DFT results

Task: estimate the transition-state theory on r2SCAN+rVV10 result for one Mg adatom at the A step of Cu(111), the step with a square microfacet (remark: this method missed its lab check on barriers; only a scale, as the barrier is under 3 kT).
Answer: rate constant k(25 °C) per path for terrace hops 6.8e+11 s⁻¹, rate constant k(100 °C) per path for terrace hops 8.4e+11 s⁻¹, rate constant k(250 °C) per path for terrace hops 1.1e+12 s⁻¹ and rate constant k(400 °C) per path for terrace hops 1.2e+12 s⁻¹